Crystal  System  Theory  Remark  ω_harm (intensity-weighted mean) [cm^-1]
Q³ α-cristobalite SiO2(101) surface (4.9 SiOH nm⁻²)  band of the bend of OH bonded to Si (mixed with the motion of the slab's own bonds; Si-O stretch of OH bonded to Si; the lower in wavenumber of 2 such; 2 modes per cell) at the reacting site before the step O-HfCl3* + O → O-HfOCl2* + Cl (earlier: HfCl4 binds at O-H and loses Cl as HCl), computational cell 1.6 nm² in area  DFT-PBEsol  such values missed their lab check in r2SCAN+rVV10; less sure, as it couples to atoms that were held  843